Calculated properties

AB-type thermal Ir ALD on Ir(211) (A = Ir(cod)(MeCp), B = H2), doses: 10 Pa for 2 s then 100 Pa for 10 s, with 5 s purges, cod: 1,5-cyclooctadiene by a mean-field microkinetic model on RPBE//rev-vdW-DF2 (worse than guessing on published processes) (remark: this model missed its lab check; every site acts as a step edge in the model; the precursor already loosens a ligand as it lands; the model has no sink for the precursor's carbon, so any that stays limits growth; no sign that the precursor is stable) → highest temperature of the ALD window, scanned from 50 to 400 °C 400 °C
Mo growth on Mo(321) by thermal ALD, half-cycle A: MoF6, half-cycle B: SiH4, doses: 10 Pa for 2 s then 100 Pa for 10 s, with 5 s purges by a mean-field microkinetic model on r2SCAN+rVV10//rev-vdW-DF2 (worse than guessing on published processes) (remark: this model missed its lab check; every site acts as a step edge in the model; some by-products' volatility is assumed) → highest temperature of the ALD window, scanned from 50 to 400 °C 400 °C